Computed values

Calculations on Y2RhGa3 [P63/mmc] with PBEsol yield a minimum optical phonon frequency ω_min at the Γ point (imaginary modes negative) of 82.69 cm⁻¹.